{"compound": "monoclinic HfSnSe4", "space_group": "C2/m, #12", "system": "nanosheet, 1 layer", "method": "PBE+D3(BJ)", "electronic DOS in a window of about ±0.2 eV centered on the Fermi energy [states/eV per atom]": 0.197}
{"compound": "rock-salt TiN", "system": "(001) facet, 10.6 Å film", "method": "WC", "electronic DOS in a window of about ±0.2 eV centered on the Fermi energy [states/eV per atom]": 0.434}
{"compound": "fcc Co", "method": "DFT (r2SCAN)", "remark": "doubtful", "electronic DOS in a window of about ±0.2 eV centered on the Fermi energy [states/eV per atom]": 2.007, "average electron speed at the Fermi level [10⁵ m/s]": 3.257}
{"compound": "tetragonal RuRhAl2", "space_group": "P4/mmm, #123", "system": "(110) facet, 10.5 Å film", "method": "DFT (r2SCAN)", "remark": "doubtful", "electronic DOS in a window of about ±0.2 eV centered on the Fermi energy [states/eV per atom]": 0.528}
{"compound": "C54-TiSi2", "system": "(001) facet, 4.3 Å film", "method": "DFT (PBEsol)", "electronic DOS in a window of about ±0.2 eV centered on the Fermi energy [states/eV per atom]": 0.799}
{"compound": "hexagonal CrNbC2", "space_group": "P-6m2, #187", "system": "(11-20) facet, 4.4 Å film", "method": "DFT (r2SCAN)", "remark": "doubtful", "electronic DOS in a window of about ±0.2 eV centered on the Fermi energy [states/eV per atom]": 1.076}
{"compound": "B27-TiB", "system": "(010) facet, 9.1 Å film", "method": "DFT (PBEsol)", "electronic DOS in a window of about ±0.2 eV centered on the Fermi energy [states/eV per atom]": 0.615}
{"compound": "hexagonal Pt2B", "space_group": "P63/mmc, #194", "system": "(10-10) facet, 7.6 Å film", "method": "DFT (PBE)", "electronic DOS in a window of about ±0.2 eV centered on the Fermi energy [states/eV per atom]": 0.436}
{"compound": "orthorhombic WTe2", "system": "nanosheet, 1 layer", "method": "r2SCAN+rVV10", "remark": "doubtful: the average over energy may be far from the value at the Fermi level itself, and can even change the other way", "electronic DOS in a window of about ±0.2 eV centered on the Fermi energy [states/eV per atom]": 0.148}
{"compound": "orthorhombic Mn2CoO3", "space_group": "Immm, #71", "system": "(001) facet, 8.9 Å film", "method": "DFT (PBEsol)", "electronic DOS in a window of about ±0.2 eV centered on the Fermi energy [states/eV per atom]": 0.793, "spin polarization near the Fermi level [%]": -11.69, "maximum local spin moment [μ_B]": 3.773}
{"compound": "hcp Ag", "space_group": "P63/mmc, #194", "system": "(10-10) facet, 4.9 Å film", "method": "revPBE", "remark": "doubtful", "electronic DOS in a window of about ±0.2 eV centered on the Fermi energy [states/eV per atom]": 0.251}
{"compound": "orthorhombic FeNiB2", "space_group": "Pmn21, #31", "system": "(100) facet, 4.6 Å film", "method": "RPBE", "remark": "doubtful", "electronic DOS in a window of about ±0.2 eV centered on the Fermi energy [states/eV per atom]": 0.513}